DFT results

A C atom (in C2H4O; bonded to 3 H and C) of reacted MeCHO (turned into C3H7O (with CH3 from the slab, on Si)) on TMS-silylated amorphous SiO2 with 2.1 O-SiMe3 and 2.1 OH per nm² (surface coverage 0.69 nm⁻²) was studied in PBEsol ΔSCF on r²SCAN+rVV10 geometries (remark: its lab check passed, but had no case like this; one small patch, and a learned potential made the glass; the surface is metastable, as it has a lower form; other products may be lower), where its core-level C 1s binding energy (from the vacuum level of the adsorbate-free surface, calibrated to one measured line) equals 289.74 eV. A C atom (in C2F2; bonded to F and C, and to N of the surface) of reacted hexafluorobutadiene (split into C2F3 (on N and Si), C2F2 (on N and Si) and F (on Si)) on β-Si3N4 (0001) surface without adsorbates (surface coverage 0.67 nm⁻²) was studied in HSE06 ΔSCF on r²SCAN+rVV10 geometries (remark: its lab check passed, but had no case like this; the surface is metastable, as it has a lower form; other products may be lower), where its core-level C 1s binding energy (from the vacuum level of the adsorbate-free surface, calibrated to one measured line) equals 293.37 eV. Within PBEsol ΔSCF on r²SCAN+rVV10 geometries, a C atom (bonded to N and 2 C) of intact adsorbed aniline on hydroxylated hexagonal La2O3(0001) (10.0 OH/nm²) (surface coverage 0.83 nm⁻²) (remark: its lab check passed, but had no case like this; one of several forms of this termination; the surface is metastable, as it has a lower form; a bond of the surface opens; a little less sure, as it converged slowly) is found to have a core-level C 1s binding energy (from the vacuum level of the adsorbate-free surface, calibrated to one measured line) of 290.29 eV. Within PBEsol ΔSCF on r²SCAN+rVV10 geometries, a C atom (bonded to 3 H and C; one of 12 alike) of intact adsorbed Hf(OtBu)4 on hydroxylated (-111) surface of monoclinic HfO2 with 2.3 terminal and 2.3 bridging OH groups per nm² (surface coverage 0.57 nm⁻²) (remark: its lab check passed, but had no case like this) is found to have a core-level C 1s binding energy (from the vacuum level of the adsorbate-free surface, calibrated to one measured line) of 289.43 eV. A C atom (in a molecule with no bond to the surface; bonded to 3 C and Hf; one of 2 alike) of intact adsorbed Hf(MeCp)2Me(OMe) on hydroxylated α-Al2O3(0001), with 15.3 bridging OH per nm² (coverage 0.73 per nm²) was studied in PBEsol ΔSCF on r²SCAN+rVV10 geometries (remark: its lab check passed, but had no case like this), where its core-level C 1s binding energy (from the vacuum level of the adsorbate-free surface, calibrated to one measured line) equals 289.25 eV. A surface C atom (bonded to 3 C, and to Si of the adsorbate; 0.1 Å above the adsorbate-free surface's top heavy atom) beside the adsorbed product of the step C-H* + SiMe3(NMe2) → C-SiMe3* + HNMe2 on H-terminated diamond(111) surface, one H atom per outermost C atom (surface coverage 1.14 nm⁻²) was studied in HSE06 ΔSCF on r²SCAN+rVV10 geometries (remark: its lab check passed, but had no case like this; the product may have lower forms), where its core-level C 1s binding energy (from the vacuum level of the adsorbate-free surface, calibrated to one measured line) equals 288.18 eV and its core-level C 1s binding-energy shift (relative to the substrate's own line) equals -0.04 eV. A C atom (bonded to 2 C and F) of intact adsorbed hexafluorobutadiene on hydroxylated m-ZrO2(-111) at a bridging OH coverage of 4.5 nm⁻² (surface coverage 0.75 nm⁻²) was studied in HSE06 ΔSCF on r²SCAN+rVV10 geometries (remark: its lab check passed, but had no case like this), where its core-level C 1s binding energy (from the vacuum level of the adsorbate-free surface, calibrated to one measured line) equals 291.96 eV. A C atom (bonded to O and 2 C) of intact adsorbed hexafluoroacetylacetone (enol) on bare AlN(10-10) (coverage 1.08 per nm²) was studied in HSE06 ΔSCF on r²SCAN+rVV10 geometries (remark: its lab check passed, but had no case like this; at best metastable, as a reacted form is lower; less sure, as electrons probably drifted into a level that the hole pulls down), where its core-level C 1s binding energy (from the vacuum level of the adsorbate-free surface, calibrated to one measured line) equals 291.91 eV.